amorphous SiO₂ with a methylated surface, used as a model of SiOCH, having 2.8 Si-CH₃ and 1.4 OH per square nanometer, HfCl4 adsorbed, 1.45 nm² cell, gas at 10 Pa | transition-state theory on rev-vdW-DF2//r²SCAN+rVV10 (remark: not checked against measurements; one patch of a glass that a learned potential made; the slab may have a lower form) | log10 of the equilibrium fractional coverage by the intact molecule, ignoring reactions (250 °C): -5.9
clean (110) surface of tungsten, methoxo(methyl)bis(methylcyclopentadienyl)hafnium adsorbed on a full inhibitor layer of butanethiol (bound by BuSH → C4H9* + S* + ½ H2; 2.7 per nm²), 1.48 nm² cell, gas at 10 Pa | transition-state theory on r²SCAN+rVV10 (remark: not checked against measurements; with estimated vibrations) | log10 of the equilibrium fractional coverage by the intact molecule, ignoring reactions (250 °C): -7.0
clean (0001) surface of ruthenium, tetrakis(ethylmethylamido)hafnium adsorbed on a full inhibitor layer of ethanol (bound by EtOH → C2H5O* + ½ H2; 5.7 per nm²), less one molecule per cell,, 1.57 nm² cell, gas at 10 Pa | transition-state theory on r²SCAN+rVV10 (remark: not checked against measurements; with estimated vibrations) | log10 of the equilibrium fractional coverage by the intact molecule, ignoring reactions (250 °C): -9.8
amorphous HfO₂ with 6.7 OH per 100 Å² of surface, bis(cyclopentadienyl)dimethylhafnium adsorbed, 1.19 nm² cell, gas at 10 Pa | transition-state theory on r²SCAN+rVV10 (remark: not checked against measurements; one patch of a glass that a learned potential made) | log10 of the equilibrium fractional coverage by the intact molecule, ignoring reactions (250 °C): -3.0
non-crystalline Si₃N₄ with 4.3 surface NH₂ and 4.3 surface NH per square nanometer, bis(ethylcyclopentadienyl)ruthenium adsorbed on a full inhibitor layer of pivalic acid (bound by tBuCOOH + NH2* → C5H9O2* + NH3; 3.4 per nm²), less one molecule per cell,, 1.16 nm² cell, gas at 10 Pa | transition-state theory on ωB97M-V//r²SCAN+rVV10 (remark: not checked against measurements; one patch of a glass that a learned potential made; the slab has a lower form; with estimated vibrations) | log10 of the equilibrium fractional coverage by the intact molecule, ignoring reactions (250 °C): -5.4
TiN(111), with a full layer of O in the places of the next N, and H on one O in three, bis(ethylcyclopentadienyl)ruthenium adsorbed, 0.93 nm² cell, gas at 10 Pa | transition-state theory on rev-vdW-DF2//r²SCAN+rVV10 (remark: not checked against measurements; crowded by its periodic images) | log10 of the equilibrium fractional coverage by the intact molecule, ignoring reactions (250 °C): -3.8
H/Si(100)-(2×1) at one H per dimer atom, MoCl5 adsorbed on a full inhibitor layer of butylphosphonic acid (bound by BuPO3H2 + H* → PC4H10O3* + H2; 5.1 per nm²), less one molecule per cell,, 1.18 nm² cell, gas at 10 Pa | transition-state theory on r²SCAN+rVV10 (remark: not checked against measurements; with estimated vibrations) | log10 of the equilibrium fractional coverage by the intact molecule, ignoring reactions (400 °C): -8.5
amorphous Al₂O₃ with 7.2 OH per 100 Å² of surface, MoO2Br2 adsorbed on a full inhibitor layer of (dimethylamino)trimethylsilane (bound by SiMe3(NMe2) + H* → SiC3H9* + C2H7N; 2.7 per nm²), less one molecule per cell,, 1.11 nm² cell, gas at 10 Pa | transition-state theory on rev-vdW-DF2//r²SCAN+rVV10 (remark: not checked against measurements; one patch of a glass that a learned potential made; the slab has a lower form; with estimated vibrations) | log10 of the equilibrium fractional coverage by the intact molecule, ignoring reactions (400 °C): -4.2
clean TiSi₂(001) with the C54 structure, tricarbonyl(trimethylenemethane)ruthenium adsorbed on a full inhibitor layer of acetylacetone (enol) (bound by Hacac → C5H7O2* + H*; 2.6 per nm²), 1.57 nm² cell, gas at 10 Pa | transition-state theory on rev-vdW-DF2//r²SCAN+rVV10 (remark: not checked against measurements; the slab has a lower form; with estimated vibrations) | log10 of the equilibrium fractional coverage by the intact molecule, ignoring reactions (250 °C): -9.4
clean (110) surface of molybdenum, Mo(CO)6 adsorbed on a full inhibitor layer of ethanethiol (bound by EtSH → C2H5S* + ½ H2; 5.9 per nm²), 1.54 nm² cell, gas at 10 Pa | transition-state theory on optB88-vdW//r²SCAN+rVV10 (remark: not checked against measurements; with estimated vibrations) | log10 of the equilibrium fractional coverage by the intact molecule, ignoring reactions (250 °C): -7.9